{"formula": "TeAsCl", "case": "point defect As_Te× in a sheet, 36-atom simulation cell", "xc": "SCAN+rVV10", "remark": "doubtful", "work function [eV]": 6.96}
{"formula": "Cu3Au-type TiIr3", "measured": "a = 3.858 Å (AuCu3 type)", "xc": "r2SCAN meta-GGA", "a [Å]": 3.851, "ρ_calc [g cm⁻³]": 18.16, "mean nearest-neighbour distance [Å]": 2.723, "minimum atomic pair distance r_min [Å]": 2.723}
{"formula": "MnFe5Co6", "sg": "Immm", "case": "neutral B interstitial, 24-atom cell, from the pure elements", "xc": "r2SCAN-L", "remark": "doubtful: it includes the strain energy of another functional's geometry", "formation energy E_f [eV]": 1.75}
{"formula": "rhombohedral MnSe", "sg": "R-3m", "xc": "WC", "remark": "not the ground state", "density of states within about 0.4 eV of the Fermi energy [states/eV per atom]": 0.667, "spin polarization around the Fermi energy [%]": -3.99, "maximum atom-resolved spin moment [μB]": 4.139}
{"formula": "trigonal Mg2ScPd2", "sg": "P-3m1", "case": "point defect Cu_Mg, 1 out of 12", "xc": "TM", "remark": "doubtful: it includes the strain energy of another functional's geometry", "ΔE_sub [eV]": 0.89}
{"formula": "Cs4KCuBi2", "sg": "R-3m", "xc": "DFT (PBEsol)", "elastic stiffness coefficient c11 [GPa]": 22.58, "elastic stiffness coefficient c12 [GPa]": 11.82, "elastic stiffness coefficient c13 [GPa]": 3.47, "elastic stiffness coefficient c33 [GPa]": 32.92, "elastic stiffness coefficient c44 [GPa]": 2.26, "maximum zone-centre phonon frequency ω_max of the modelled cell [cm⁻¹]": 214.2}
{"formula": "Ag6ZnSn2", "sg": "Immm", "xc": "DFT (PBEsol)", "formation energy from the elements [eV atom⁻¹]": 0.03}
{"formula": "trigonal TiMoCN", "sg": "P3", "xc": "HSE06 hybrid DFT", "density of states within about 0.4 eV of the Fermi energy [states/eV per atom]": 0.283}
{"formula": "tetragonal TaAu2Cu", "sg": "P4mm", "case": "(110) slab, d_slab = 4.1 Å", "xc": "DFT (PBEsol)", "density of states within about 0.2 eV of the Fermi energy [states/eV per atom]": 0.809}
{"formula": "tetragonal Mg4ScZn5", "sg": "P4/mmm", "case": "(110) slab, d_slab = 9.2 Å", "xc": "MS-PBEl", "remark": "doubtful: the cells may differ in a second way, such as a distortion that only some of them made, so their differences needn't come from the stated change", "work function [eV]": 3.70}
{"formula": "monoclinic BaSrLa2N2Se2", "sg": "Pc", "xc": "PET-OMat-S (machine-learned potential)", "incompressibility [GPa]": 40}
{"formula": "monoclinic Mg2RhAl4Ge2", "sg": "C2/m", "case": "point defect Sn_Al, 1 out of 16", "xc": "DFT (PBEsol)", "density of states within about 0.4 eV of the Fermi energy [states/eV per atom]": 0.278}
{"formula": "monoclinic HfTiMo2N2", "sg": "Pm", "case": "point defect Ti_Hf×, relative to the pure elements, supercell of 24 atoms", "xc": "TM", "remark": "doubtful: it includes the strain energy of another functional's geometry", "formation energy E_f [eV]": -0.13}
{"formula": "AgBrCl", "case": "point defect V_Ag× in a sheet, relative to the pure elements, supercell of 36 atoms", "xc": "HSE06 hybrid DFT", "remark": "doubtful: it includes the strain energy of another functional's geometry", "formation energy E_f [eV]": 1.31}
{"formula": "monoclinic Sr2BaCd3Pb2Te8", "sg": "C2/m", "xc": "HSE06 hybrid DFT", "theoretical bandgap [eV]": 0.72}
{"formula": "SnGe5", "sg": "Cmc21", "case": "(100) surface, 12.3 Å film, hydrogen-capped", "xc": "HSE06 hybrid DFT", "remark": "doubtful: it includes the strain energy of another functional's geometry", "γ (relative to bulk and molecular H2) [J/m²]": 0.298}